* SiGe [P63/mmc, no. 194]: rSCAN density of states within about 0.2 eV of the Fermi level 0.343 states/eV per atom, mean Fermi velocity 11.64 10⁵ m/s, energy relative to the zinc blende structure 449.2 meV/atom
* Pd2Rb3KH4 [Amm2, no. 38], -2.4% uniaxial strain along [010]: optB86b-vdW calculated smallest direct gap 1.145 eV
* Cu4ScMg [F-43m, no. 216]: HSE06 density of states within about 0.2 eV of the Fermi level 0.421 states/eV per atom, shear modulus (Hill average) 53.53 GPa, Young's modulus (Hill average) 135.6 GPa, elastic constant C11 154.1 GPa, elastic constant C12 67.88 GPa, elastic constant C44 61.89 GPa
* FeV2NbTi2 [C2/m, no. 12], -1.5% biaxial strain in the (100) plane: r²SCAN+rVV10 (remark: doubtful: the average over energy may be far from the value at the Fermi level itself, and can even change the other way) density of states within about 0.2 eV of the Fermi level 0.796 states/eV per atom
* ZrSe5 [Cmcm], -2.4% uniaxial strain along [001]: r²SCAN+D3(BJ) lattice constant a 3.724 Å, lattice constant b 13.82 Å, lattice constant c 12.05 Å, density 5.205 g/cm³, mean distance to the nearest neighbour 2.545 Å, shortest distance from Zr to its first shell of neighbours 2.730 Å
* Ga2In2AsSb3 [Pm, no. 6]: HISS mean electron mass 0.04 m_e
* Sc2SeTe2 [R-3m, no. 166]: r²SCAN+rVV10 calculated smallest direct gap 1.285 eV
* V2TiSi2C5 [P3m1, no. 156]: AM05 energy of formation 0.03 eV/atom
* HfTi2C3 [Immm, no. 71]: HSE06 density of states within about 0.2 eV of the Fermi level 0.100 states/eV per atom, shear modulus (Hill average) 197.5 GPa, Young's modulus (Hill average) 473.1 GPa, Poisson's ratio (Hill average) 0.198, longitudinal speed of sound in a polycrystal 8.143 km/s, transverse speed of sound in a polycrystal 4.998 km/s
* Ga2ZnSiAsP3 [Cm, no. 8]: HSE06 highest zone-centre vibration of the computed cell 479.0 cm⁻¹, energy of mixing from ZnGa2SiAs4 and ZnGa2SiP4 in the I-42m structure 4.383 meV/atom
* 2H-ZnSe, -4.5% biaxial strain in the (10-10) plane: Stillinger-Weber (force field) energy relative to the unstrained cell 34.55 meV/atom, mean in-plane stress, positive in tension -6.174 GPa
* AlW [P63/mmc, no. 194], on the lattice of TaAl: r2SCAN density of states within about 0.2 eV of the Fermi level 0.552 states/eV per atom, mean Fermi velocity 6.527 10⁵ m/s, Drude plasma energy (mean over directions) 6.483 eV, Drude plasma energy (in the basal plane) 5.924 eV, Drude plasma energy (along c) 7.477 eV, resistivity times mean free path, ρλ (mean over directions) 8.573 10⁻¹⁶ Ω m²